First-principles data

Compound & Case & Functional & Remark & Singlet–quintet electronic energy gap (E_quintet − E_singlet) [eV] & Electronic energy of the triplet state with respect to the singlet state [eV] \\
\hline
gaseous FeCl(CO)4⁺ & singlet, cation of: tetracarbonylchloroiron & B2GP-PLYP-D3(BJ)//ωB97X-D3(BJ) & a ground state's spin is unsure & 0.27 & 0.48 \\